A missing oxygen atom next to a zirconium-on-hafnium substitution in baddeleyite-type HfO2 (oxygen site having 4 hafnium neighbours, mean distance 2.20 Å, excess of spin-up over spin-down worth 0 μB at charge 0 and 1 μB at charge -1) was studied in DD-r2SCAN + one-dimensional multiphonon theory with HSE06 coupling (remark: from an extrapolated curve; such values missed their lab check badly, and real capture can be far faster), where its direct multiphonon-emission cross section for conduction-band electron capture at 300 K, q = 0 equals 1.4e-14 cm². Within DD-r2SCAN + one-dimensional multiphonon theory with HSE06 coupling, a missing oxygen atom next to a tin-on-silicon substitution in α-quartz SiO2 (spin magnetic moments of 1 and 0 μB in charge states +1 and 0, respectively) (remark: one charge is never the lowest (negative U); one vibration describes it poorly; near or past the s-wave limit, so it only shows fast capture; such values missed their lab check badly, and real capture can be far faster) is found to have a hole trapping cross-section at 300 K, direct multiphonon mechanism, trap charge 0 before capture of 5.3e-17 cm². Within DD-r2SCAN + one-dimensional multiphonon theory with HSE06 coupling, a tungsten-on-silicon substitution in 4H-SiC (quasi-cubic Si site, spin moment 1 μB in charge state +1 and 2 μB in charge state 0) (remark: other routes probably dominate; such values missed their lab check badly, and real capture can be far faster) is found to have a direct multiphonon-emission cross section for conduction-band electron capture at 300 K, q = +1 of 3.7e-22 cm². A lithium-on-gallium substitution in gallium nitride (GaN) (spin magnetic moments of 3 and 2 μB in charge states +1 and 0, respectively) was studied in HISS + one-dimensional multiphonon theory with HSE06 coupling (remark: the same atoms are lower as another defect; the spin is unsure; from an extrapolated curve; such values missed their lab check badly, and real capture can be far faster), where its hole trapping cross-section at 300 K, direct multiphonon mechanism, trap charge 0 before capture equals 9.1e-15 cm². A lithium-on-zinc substitution in indium gallium zinc oxide (InGaZnO4) (P2/m) (ordered-cation model, N↑ − N↓ equivalent to 1 μB at q = 0 and 0 μB at q = -1) was studied in HISS + one-dimensional multiphonon theory with HSE06 coupling (remark: from an extrapolated curve; other routes probably dominate; near or past the s-wave limit, so it only shows fast capture; such values missed their lab check badly, and real capture can be far faster), where its hole trapping cross-section at 300 K, direct multiphonon mechanism, trap charge -1 before capture equals 8.3e-15 cm². Within r2SCAN + one-dimensional multiphonon theory with HSE06 coupling, a phosphorus-on-silicon substitution in zircon-type HfSiO4 (spin magnetic moments of 1 and 0 μB in charge states 0 and -1, respectively) (remark: one charge is never the lowest (negative U); it has rearranged away from the named sites; one vibration describes it poorly; near or past the s-wave limit, so it only shows fast capture; such values missed their lab check badly, and real capture can be far faster) is found to have a direct multiphonon-emission cross section for conduction-band electron capture at 300 K, q = 0 of 2e-12 cm². Within HISS + one-dimensional multiphonon theory with HSE06 coupling, interstitial H in monoclinic ZrO2 (P21/c) (net spin 1 μB at charge 0 and 0 μB at charge -1, in a metastable form at charge 0) (remark: one charge is never the lowest (negative U); one vibration describes it poorly; such values missed their lab check badly, and real capture can be far faster) is found to have a direct multiphonon-emission cross section for conduction-band electron capture at 300 K, q = 0 of 7.6e-17 cm². A tellurium-on-oxygen substitution in beta-Ga2O3 (C2/m) (O site with Ga coordination number 4 and average bond distance 2.01 Å, supercell moment 0 μB for charge +6, 1 μB for charge +5, metastable atomic arrangement for charge +5) was studied in HSE06 + one-dimensional multiphonon theory (remark: it has rearranged away from the named sites; the same atoms are lower as another defect; one charge is never the lowest (negative U); an unsure charge correction; one vibration describes it poorly; from an extrapolated curve; such values missed their lab check badly, and real capture can be far faster), where its direct multiphonon-emission cross section for conduction-band electron capture at 300 K, q = +6 equals 2.4e-14 cm², its direct multiphonon-emission cross section for conduction-band electron capture at 150 K, q = +6 equals 3.7e-14 cm², its direct multiphonon-emission cross section for conduction-band electron capture at 450 K, q = +6 equals 2.2e-14 cm², its nonradiative electron capture coefficient at 300 K, direct multiphonon emission, for a center initially in charge state +6 equals 5.4e-07 cm³/s and its Eσ for electron capture near 300 K, initial charge state q = +6 equals -0.01 eV. A missing nitrogen atom next to a magnesium-on-silicon substitution in β-Si3N4 (nitrogen site having 3 silicon neighbours, mean distance 1.73 Å, excess of spin-up over spin-down worth 1 μB at charge 0 and 0 μB at charge -1) was studied in DD-r2SCAN + one-dimensional multiphonon theory with HSE06 coupling (remark: one charge is never the lowest (negative U); from an extrapolated curve; near or past the s-wave limit, so it only shows fast capture; such values missed their lab check badly, and real capture can be far faster), where its hole trapping cross-section at 300 K, direct multiphonon mechanism, trap charge -1 before capture equals 1.1e-13 cm². A vacancy of N in Si2N2O (Cmc21) (net spin 0 μB at charge -1 and 1 μB at charge -2) was studied in HSE06 + one-dimensional multiphonon theory (remark: such values missed their lab check badly, and real capture can be far faster), where its direct multiphonon-emission cross section for conduction-band electron capture at 300 K, q = -1 equals 7.3e-19 cm², its direct multiphonon-emission cross section for conduction-band electron capture at 150 K, q = -1 equals 6.1e-20 cm², its direct multiphonon-emission cross section for conduction-band electron capture at 450 K, q = -1 equals 2.4e-18 cm², its nonradiative electron capture coefficient at 300 K, direct multiphonon emission, for a center initially in charge state -1 equals 1.3e-11 cm³/s and its Eσ for electron capture near 300 K, initial charge state q = -1 equals 0.08 eV. Os on C's site in C (Fd-3m) (net spin 0 μB at charge 0 and 1 μB at charge -1) was studied in HSE06 + one-dimensional multiphonon theory (remark: such values missed their lab check badly, and real capture can be far faster), where its direct multiphonon-emission cross section for conduction-band electron capture at 300 K, q = 0 equals 1.3e-14 cm², its direct multiphonon-emission cross section for conduction-band electron capture at 150 K, q = 0 equals 2.3e-14 cm², its direct multiphonon-emission cross section for conduction-band electron capture at 450 K, q = 0 equals 8.9e-15 cm², its nonradiative electron capture coefficient at 300 K, direct multiphonon emission, for a center initially in charge state 0 equals 2.2e-07 cm³/s and its Eσ for electron capture near 300 K, initial charge state q = 0 equals -0.02 eV. Interstitial boron in Si (spin magnetic moments of 0 and 1 μB in charge states +1 and 0, respectively) was studied in r2SCAN + one-dimensional multiphonon theory with HSE06 coupling (remark: one charge is never the lowest (negative U); from an extrapolated curve; other routes probably dominate; such values missed their lab check badly, and real capture can be far faster), where its direct multiphonon-emission cross section for conduction-band electron capture at 300 K, q = +1 equals 4.4e-16 cm².